First-principles data

## ordered WSe0.5S0.5Te [P1]
SOGGA results
remark: doubtful
CBM effective mass: 0.65 m_e

## ordered Cs0.5K0.5CdAs0.75P0.25 [Cm]
HISS results
CBM effective mass: 0.08 m_e

## Rb2ThAu2Te4 [C2/m]
DFT-PBEsol results
remark: doubtful
CBM effective mass: 0.48 m_e

## SnZnS2 [R3m]
MGGAC results
remark: doubtful
CBM effective mass: 0.75 m_e

## CsClI6 [R-3m]
DFT-PBEsol results
CBM effective mass: 0.30 m_e

## ordered Cs0.25K0.25Rb0.5BrF [Amm2]
DFT-r2SCAN results
CBM effective mass: 1.41 m_e

## ZnTa2N4 [Fd-3m]
HISS results
CBM effective mass: 0.28 m_e

## Pb2HgSeTe2 [P1]
HSE12s results
CBM effective mass: 0.25 m_e

## Cd5OSe4 [I-4m2]
DFT (LDA) results
CBM effective mass: 0.04 m_e

## SrPbWO6 [P312]
optB86b-vdW results
CBM effective mass: 0.46 m_e

## NaCuSe [P63/mmc]
OFR2 results
remark: doubtful: the gap is so narrow that the bands may be inverted
CBM effective mass: 0.06 m_e

## TeSe3O8 [Pm]
rVV10 results
remark: doubtful
CBM effective mass: 1.69 m_e